Computed values

compound  system  theory  remark  distance from the attacked La to the leaving O [Å]  distance from the attacked La to the molecule's attacking H [Å]  distance from the molecule's attacking H to the transferred H [Å]  distance from the leaving O to the transferred H [Å]
a-La2Si2O7  reaction La-O + H2 → La-H + H-O of one molecule with one La-O bond, at one 2.36 Å bond picked for a low transition state and for a low product, with the attacked La bonded to 7 O, and the leaving O to 3 La at angles of 109° and 110° to the bond, with the molecule beside it, before it reacts  r2SCAN+rVV10  a learned potential made the glass  2.39  2.75  0.76  2.19